HSE06 run on SnMg2GeN4 [Pmn2_1], Si atom occupying a Sn lattice site, 1 out of 4 finished: theoretical widest DOS gap near the Fermi level EF = 3.039 eV, theoretical energy gap between occupied and unoccupied states = 3.039 eV
OFR2 run on Pt2Se3Te [P3m1], neutral vacant Pt site (site 2 of 4), 36 atoms per supercell finished: density of states within about 0.4 eV of the Fermi energy = 0.334 states/eV per atom
EV93 run on V2Mg3O8 [Cmce], Na atom occupying a Mg lattice site (site 2 of 2), 1 out of 6 finished: total magnetization of the cell = 1 μB, highest spin moment of any atom = 0.195 μB
PBEsol run on LaAgPb [P63mc], (11-20) surface, 7.3 Å film finished: E_vac − EF = 3.81 eV
HSE12s run on TaSe2H [R3m], sheet, 3 layers finished: theoretical band gap = 2.50 eV
r2SCAN+rVV10 run on Al5Co4Rh [P4/mmm] finished: density of states within about 0.2 eV of the Fermi energy = 0.423 states/eV per atom
PBEsol run on Ni2AgSn [Ama2] finished: Debye temperature (elastic) = 284.6 K
r²SCAN run on AlCu5Ti6 [P4mm], neutral Al-on-Ti antisite defect (site 5 of 6), 48 atoms per supercell finished: density of states within about 0.4 eV of the Fermi energy = 0.526 states/eV per atom